Simulation summary

[r²SCAN] TaAl3 (I4/mmm, No. 139), D022 structure, under a constant hydrostatic pressure of 4 GPa: a-axis length = 3.800 Å, unit-cell parameter c = 8.419 Å
[LDA] B1-phase AlN with Zn occupying 12.5% and Sn occupying 12.5% of cation sites, stress-free, one quasi-random Al36Zn6Sn6N48 cell (remark: not checked against measurements): a-axis lattice parameter = 4.129 Å
[HSE06] Hf0.25Zr0.75O2 (polar orthorhombic Pca2₁) doped with Ga on 6.25% of the cation sublattice and charge-balanced by vacancies on 1.56% of O sites, stress-free, one quasi-random Zr23Hf7Ga2O63 cell (remark: not checked against measurements): a-axis lattice parameter = 5.261 Å, lattice parameter b = 5.040 Å, c lattice parameter = 5.073 Å
[LDA] layered hexagonal (held flat) Al0.75Sc0.25N with P on 2.08% of the anion sites, stress-free, one quasi-random Al36Sc12PN47 cell (remark: not checked against measurements): a-axis lattice parameter = 3.384 Å, c lattice parameter = 4.250 Å
[r²SCAN] zinc blende AlN with Be on 12.5% of the cation sites and Zr on 12.5% of the cation sites, stress-free, one quasi-random Al36Be6Zr6N48 cell (remark: not checked against measurements): a-axis lattice parameter = 4.409 Å
[r2SCAN+rVV10] cubic zinc-blende GaN with 25% of the cations substituted by Ca and 25% by Sn, stress-free, one quasi-random Ga24Ca12Sn12N48 cell (remark: not checked against measurements): a-axis lattice parameter = 4.786 Å
[r2SCAN+rVV10] B1-phase AlN with Li occupying 2.08% and Hf occupying 4.17% of cation sites, stress-free, one quasi-random Al45Hf2LiN48 cell (remark: not checked against measurements): a-axis lattice parameter = 4.070 Å
[PBEsol] ZnO:Be (25 cat%), layered hexagonal structure with the layers fixed flat, clamped to the wurtzite phase's (0001) plane at +1% biaxial strain, one quasi-random Zn36Be12O48 cell (remark: not checked against measurements): a-axis lattice parameter = 3.123 Å, c lattice parameter = 4.936 Å
[LDA] Zn0.67Mg0.33O in the zinc blende structure with S on 4.17% of anion sites, stress-free, one quasi-random Zn32Mg16O46S2 cell (remark: not checked against measurements): a-axis lattice parameter = 4.529 Å
[r²SCAN] B1-phase AlN with Mg occupying 25% and Sn occupying 25% of cation sites, stress-free, one quasi-random Al24Mg12Sn12N48 cell (remark: not checked against measurements): a-axis lattice parameter = 4.271 Å
[r²SCAN] cubic zinc-blende Al0.67Sc0.33N with 8.33% of the cations substituted by Mg and 8.33% by Si, stress-free, one quasi-random Al24Sc16Si4Mg4N48 cell (remark: not checked against measurements): a-axis lattice parameter = 4.545 Å
[r2SCAN+rVV10] layered hexagonal (held flat) AlN with Zn on 25% of the cation sites and Mo on 8.33% of the cation sites, stress-free, one quasi-random Al32Zn12Mo4N48 cell (remark: not checked against measurements; an electronic state is unsure): a-axis lattice parameter = 3.334 Å, c lattice parameter = 4.316 Å
[r²SCAN] Ce-substituted Zn0.67Mg0.33O in the zinc blende structure, 4.17% of cation sites, charge-balanced by empty cation sites (4.17% of cation sites), stress-free, one quasi-random Zn28Mg16Ce2O48 cell (remark: not checked against measurements): a-axis lattice parameter = 4.572 Å
[r²SCAN] layered hexagonal (held flat) GaN with Ca on 16.7% of the cation sites and Zr on 16.7% of the cation sites, clamped to the wurtzite phase's (0001) plane at -2% biaxial strain, one quasi-random Ga32Ca8Zr8N48 cell (remark: not checked against measurements): a-axis lattice parameter = 3.296 Å, c lattice parameter = 5.520 Å
[r2SCAN+rVV10] 180° ferroelectric domain wall parallel to (010) in the polar orthorhombic (Pca2_1) phase of Zr0.875Ti0.125O2, with the tetragonal pattern reversed and the polar layers in register, which is locally Pbca, one random arrangement of 168 sites: single-domain lattice constant a = 5.255 Å, lattice constant b (of a single domain) = 5.019 Å, single-domain lattice parameter c = 5.051 Å
[LDA] superlattice of alternating (001) layers of perovskite SrTiO3 and SrZrO3, 3 and 1 cation planes in turn, stress-free, space group Pc, pseudocubic axes a ≤ b (remark: not checked against measurements; its symmetry isn't settled): cell length a = 3.902 Å, b = 3.902 Å, unit cell parameter c = 3.913 Å, V/Z = 59.59 Å^3, average cation–anion–cation bond angle between linked octahedra = 166.2 degrees, maximum deviation of the cell angles from 90° = 0.1 degrees
[r2SCAN+rVV10] polar orthorhombic (Pca21) Hf0.5Zr0.5O2 with La on 6.25% of the cation sites and W on 3.12% of the cation sites, stress-free, one quasi-random Zr15Hf14La2WO64 cell (remark: not checked against measurements): a-axis lattice parameter = 5.282 Å, lattice parameter b = 5.083 Å, c lattice parameter = 5.102 Å
[r²SCAN] ZrO2 (polar orthorhombic Pca2₁) doped with Eu on 6.25% of the cation sublattice and charge-balanced by vacancies on 1.56% of O sites, stress-free, one quasi-random Zr30Eu2O63 cell (remark: not checked against measurements): a-axis lattice parameter = 5.294 Å, lattice parameter b = 5.101 Å, c lattice parameter = 5.140 Å
[LDA] rock salt GaN with P on 4.17% of the anion sites, stress-free, Ga48P2N46 cell (remark: not checked against measurements): a-axis lattice parameter = 4.343 Å
[r2SCAN+rVV10] B-substituted rutile TiO2 with interstitial hydrogen (16-f.u. supercell, 1 B_Ti, 1 H_i), lowest arrangement found, stress-free, space group P1, the ideal rutile cell's axes a ≤ b (remark: not checked against measurements; the rutile cell can't hold a distortion that may lower it): cell length a = 4.580 Å, b = 4.628 Å, unit cell parameter c = 2.934 Å, V/Z = 31.09 Å^3, maximum deviation of the cell angles from 90° = 0.2 degrees
[PBEsol] w-Al0.67Sc0.33N:(Hf,C) with Hf substituting 8.33% of cations and C substituting 8.33% of anions, stress-free, one quasi-random Al28Sc16Hf4C4N44 cell (remark: not checked against measurements): a-axis lattice parameter = 3.350 Å, c lattice parameter = 4.876 Å
[PBEsol] layered hexagonal (held flat) ZnO with Ca on 16.7% of the cation sites, stress-free, one quasi-random Zn40Ca8O48 cell (remark: not checked against measurements): a-axis lattice parameter = 3.490 Å, c lattice parameter = 4.545 Å
[PBEsol] rock-salt-structured BaO with Ba-site Ca substitution (1 in 16 f.u.), stress-free, space group R3m, pseudocubic axes a ≤ b ≤ c (remark: not checked against measurements): cell length a = 5.458 Å, b = 5.458 Å, unit cell parameter c = 5.458 Å, V/Z = 40.65 Å^3
[r2SCAN+rVV10] perovskite PbTiO3 with 1 Zr for Ti in 8 formula units, stress-free, space group P4mm, pseudocubic axes a ≤ b ≤ c (remark: not checked against measurements; functionals give different forms of the perovskite cell): cell length a = 3.910 Å, b = 3.910 Å, unit cell parameter c = 4.204 Å, V/Z = 64.28 Å^3, average cation–anion–cation bond angle between linked octahedra = 166.4 degrees